Compound & Space group & Theory & Remark & Formation energy [eV/atom] \\
\hline
CuPt3Mo4 & Cmm2 & rev-vdW-DF2 & doubtful: it includes the strain energy of another functional's geometry & -0.2 \\
NiW2Si & P4/mmm & r2SCAN & - & 0.1 \\
Cu2Sc2Sr3O5Se2 & I4/mmm & r2SCAN & - & -2.6 \\
AlGaMg & Imma & HSE06 & - & 0.0 \\
Mo2Ti2CN & Imm2 & r2SCAN+SOC & - & -0.7 \\
ordered Ge0.75Sn0.25 & P3m1 & HSE06 & doubtful: it includes the strain energy of another functional's geometry & 0.1 \\
Cs2KYNb2O8 & P3m1 & r2SCAN & - & -2.8 \\
Au3Ta & P-6m2 & MS2 & - & 0.0 \\
ordered Ba0.5Ca0.5WO4 & I-4 & PBEsol & - & -2.7 \\
InCu4Mg & F-43m & revTPSS & doubtful: it includes the strain energy of another functional's geometry & -0.1 \\
Zr2HfGeO8 & Cmm2 & MACE-MPA-0 (machine-learned potential) & - & -3.1 \\
IrCuGeS4 & Imma & PET-OMat-S (machine-learned potential) & - & -0.4 \\
SrPdAg & P-6m2 & rSCAN & doubtful: it includes the strain energy of another functional's geometry & -0.4 \\
SnAu2Mg & P4/mmm & SevenNet-l3i5 (machine-learned potential) & - & -0.3 \\
AgLa3O6 & P2/m & MACE-MPA-0 (machine-learned potential) & - & -2.8 \\
SnGaTi4N2 & P-6m2 & rev-vdW-DF2 & doubtful: it includes the strain energy of another functional's geometry & -1.2 \\
Ba2Sb2O5 & P21/c & LDA & - & -2.4 \\
Ba3GeO5 & P-43m & SevenNet-l3i5 (machine-learned potential) & - & -2.4 \\
InCuSr2O3S & P4/nmm & r2SCAN+D3(BJ) & doubtful: it includes the strain energy of another functional's geometry & -2.1 \\
thiogallate-type Al2CdS4 & - & LAK & - & -1.2 \\
Mg3HgZn4Te8 & P3m1 & PET-MAD-S 1.6 (machine-learned potential) & - & -0.7 \\
ordered Si0.5Ge0.5O2 & I41/a & LDA & doubtful: it relaxed to a cell whose proportions differ from the given one's by over 8% & -2.3 \\
SnMoTi2 & Cmcm & PET-OMat-S (machine-learned potential) & - & -0.3 \\
ordered Sn0.375Si0.625 & I-42m & SevenNet-0 (machine-learned potential) & - & 0.1 \\